Computed values

crystal; space group; case; theory; remark; result; experiment
orthorhombic CoB; Pnma; at 20 GPa; r²SCAN; doubtful; density of states within about 0.2 eV of the Fermi level 0.141 states/eV per atom; -
SnSe2; Ibam; -; PBE+D3(BJ); -; computed band gap 0.97 eV; SnSe2 (P-3m1): band gap = 1.0 eV
BaZnOSe; Pm; -; PBE; -; hole mass (harmonic mean over directions) 0.633 m_e; -
β-ErH2; Fm-3m; -; r²SCAN; doubtful; density of states within about 0.2 eV of the Fermi level 2.188 states/eV per atom; -